Q: What does HSE12s give for a monoclinic Y3Au4Ga2(010) slab (C2/m) (9.0 Å thick)?
A: The calculated E_g is 0.00 eV.

Q: What does r2SCAN give for tetragonal BaCoSi (P4/nmm)?
A: The calculated E_g is 0.00 eV.

Task: estimate the PBEsol+D3 result for Ag2Ge4As5P (P1).
Answer: calculated E_g 0.00 eV

Task: estimate the r2SCAN result for a (11-20) film of Cs3Rb3Bi2 (about 10 Å thick, with K for the outermost Cs).
Answer: calculated E_g 0.00 eV

Q: What does r2SCAN give for the (010) surface of Ta3W2C5 (Immm) (8.8 Å film)?
A: The calculated E_g is 0.00 eV.

Q: What does r²SCAN+SOC give for a monoclinic YSc2Te4(001) slab (C2/m) (19.2 Å thick)?
A: The calculated E_g is 0.00 eV.

Q: What does HSE06 give for Cs2Ga2As2O (C2/m)?
A: The calculated E_g is 1.66 eV.

Q: What does LDA give for the (100) surface of InPS2Se2 (C2) (11.8 Å film)?
A: The calculated E_g is 1.44 eV.